{"compound": "magnesium silicide", "space_group": "P-62m", "system": "(10-10)-oriented surface, 12.2 Å thin film", "method": "r²SCAN+rVV10", "DOS near E_F (about ±0.2 eV) [states/eV per atom]": 0.224}
{"compound": "Mo2ReS4Se2", "space_group": "Cm", "method": "optB88-vdW", "DOS near E_F (about ±0.2 eV) [states/eV per atom]": 0.613}
{"compound": "InS2Te", "space_group": "R-3m", "system": "(10-10)-oriented surface, 6.5 Å thin film", "method": "hybrid DFT (HSE06)", "remark": "doubtful", "DOS near E_F (about ±0.2 eV) [states/eV per atom]": 0.244}
{"compound": "barium palladium zinc antimonide BaPdZnSb2", "space_group": "P4/nmm", "system": "(1 1 0)-oriented surface, 9.5 Å thin film", "method": "vdW-DF2", "DOS near E_F (about ±0.2 eV) [states/eV per atom]": 0.414}
{"compound": "bct tin", "space_group": "I4/mmm", "system": "(1 0 1)-oriented surface, 7.7 Å thin film", "method": "r²SCAN+SOC", "remark": "doubtful", "DOS near E_F (about ±0.2 eV) [states/eV per atom]": 0.458}
{"compound": "intermetallic MoIr3Al2", "space_group": "P4/mmm", "system": "(1 1 0)-oriented surface, 10.2 Å thin film", "method": "DFT (r2SCAN)", "DOS near E_F (about ±0.2 eV) [states/eV per atom]": 0.582}
{"compound": "copper antimonide Cu8Sb", "space_group": "I4/mmm", "system": "(1 1 0)-oriented surface, 11.0 Å thin film", "method": "MS1", "DOS near E_F (about ±0.2 eV) [states/eV per atom]": 0.306}
{"compound": "intermetallic AgIn3", "space_group": "P-6m2", "system": "(11-20)-oriented surface, 8.1 Å thin film", "method": "DFT (r2SCAN)", "DOS near E_F (about ±0.2 eV) [states/eV per atom]": 0.434}
{"compound": "lanthanum aluminum carbide LaAl2C2", "space_group": "P-3m1", "system": "(10-11)-oriented surface, 11.0 Å thin film", "method": "DFT-PBEsol", "DOS near E_F (about ±0.2 eV) [states/eV per atom]": 0.261}
{"compound": "CNb2SSe", "space_group": "P3m1", "method": "DFT (LDA)", "DOS near E_F (about ±0.2 eV) [states/eV per atom]": 0.238}
{"compound": "HfZrN", "space_group": "P3m1", "method": "OFR2", "DOS near E_F (about ±0.2 eV) [states/eV per atom]": 0.873, "mean Fermi velocity ⟨v_F⟩ [10⁵ m/s]": 2.779}
{"compound": "strontium silver germanide SrAg4Ge2", "space_group": "Cmmm", "system": "(1 0 0)-oriented surface, 6.6 Å thin film", "method": "DFT-PBEsol", "DOS near E_F (about ±0.2 eV) [states/eV per atom]": 0.424}
{"compound": "intermetallic CaLa3Pt2", "space_group": "Pmc2_1", "system": "(1 1 0)-oriented surface, 4.3 Å thin film", "method": "vdW-DF-cx", "DOS near E_F (about ±0.2 eV) [states/eV per atom]": 0.957}
{"compound": "intermetallic CaNiGa2", "space_group": "Cmcm", "method": "optPBE-vdW", "DOS near E_F (about ±0.2 eV) [states/eV per atom]": 0.468}
{"compound": "intermetallic Ti3V", "system": "(110)-cut slab, ≈11 Å thick, Ti → Ta substitution at the outermost Ti sites", "method": "DFT (r2SCAN)", "DOS near E_F (about ±0.2 eV) [states/eV per atom]": 1.549}
{"compound": "copper indium selenide Cu3InSe4", "space_group": "I-42m", "system": "(1 0 0)-oriented surface, 14.0 Å thin film", "method": "DFT (r2SCAN)", "DOS near E_F (about ±0.2 eV) [states/eV per atom]": 0.626}
{"compound": "BaYBi", "space_group": "I4/mmm", "system": "(100) surface, 9.8 Å film", "method": "DFT-PBEsol", "DOS near E_F (about ±0.2 eV) [states/eV per atom]": 1.257}
{"compound": "intermetallic CoNiCu", "space_group": "P4/nmm", "system": "(1 0 0)-oriented surface, 6.2 Å thin film", "method": "DFT-PBEsol", "DOS near E_F (about ±0.2 eV) [states/eV per atom]": 0.871, "DOS spin polarization near E_F [%]": -59.52, "maximum atom-resolved spin moment [Bohr magnetons]": 1.898}
{"compound": "intermetallic Ti2PdCu2", "space_group": "P4/nmm", "system": "(1 1 0)-oriented surface, 9.0 Å thin film", "method": "r²SCAN+SOC", "DOS near E_F (about ±0.2 eV) [states/eV per atom]": 0.649}
{"compound": "intermetallic Ti2PtAgAl2", "space_group": "P-6m2", "system": "(11-20)-oriented surface, 6.6 Å thin film", "method": "optB88-vdW", "DOS near E_F (about ±0.2 eV) [states/eV per atom]": 1.024}
{"compound": "rock salt yttrium monosulfide", "space_group": "Fm-3m", "system": "(0 0 1)-oriented surface, 10.9 Å thin film", "method": "mBEEF", "DOS near E_F (about ±0.2 eV) [states/eV per atom]": 0.493}
{"compound": "intermetallic BaLa3", "space_group": "P4/mmm", "system": "(1 1 0)-oriented surface, 10.5 Å thin film", "method": "DFT-PBEsol", "DOS near E_F (about ±0.2 eV) [states/eV per atom]": 1.888}
{"compound": "Mg3Y3CuGe2", "space_group": "P-62m", "method": "hybrid DFT (HSE06)", "remark": "doubtful", "DOS near E_F (about ±0.2 eV) [states/eV per atom]": 0.173}
{"compound": "PtPd5", "space_group": "C2/m", "system": "(010) surface, 12.4 Å film", "method": "DFT (r2SCAN)", "DOS near E_F (about ±0.2 eV) [states/eV per atom]": 2.065}